{"compound": "a regular C-C bond with added O near the interface of SiO2 on the polar faces of 4H-SiC (model 4)", "system": "1.1 Å into the 4H-SiC from interface 1, the Si face, (0001), of 4H-SiC against SiO2", "method": "r2SCAN", "remark": "one site in one model; shallow levels aren't counted; the passivant doesn't stay bonded at the defect; the defect moves or rebonds away from this site; includes a wider rearrangement of the stack", "favored charge state with the Fermi energy at the 4H-SiC VBM [e]": 2, "lowest-formation-energy charge state at the 4H-SiC conduction band minimum [e]": 0.00}